Computed values

compound  space group  method  bulk modulus [GPa]  lab value
TaNbC2  P-6m2  DFT-PBEsol  299  -
ordered Ba0.5Sr0.5F2  R-3m, no. 166  DFT-PBEsol  70  -
ordered Hf0.5Zr0.5N  P4/mmm, no. 123  PET-OMAD-S (machine-learned potential)  255  -
Co2ZrHfMg3Ba2  Pm, no. 6  PET-OMat-S (machine-learned potential)  38  -
Sc2CuAg  Fm-3m  DFT-PBE  86  -
monoclinic Ga2O3  -  DFT-PBE  156  bulk modulus = 185 GPa (β, Voigt average from measured single-crystal stiffnesses)
chalcopyrite ZnGeAs2  I-42d  DFT-PBE  60  -
Na3Sb  Immm, no. 71  DFT-PBEsol  23  -